{"compound": "Bi at the Mo Σ3 (111) symmetric tilt GB with [1-10] tilt axis (bcc)", "system": "Mo substitutional site, 1.9 Å off the boundary plane, 1 solute/0.69 nm²", "method": "r2SCAN", "remark": "this method missed its lab check", "segregation energy from a substitutional site in bulk Mo (negative if bound) [eV]": -1.21}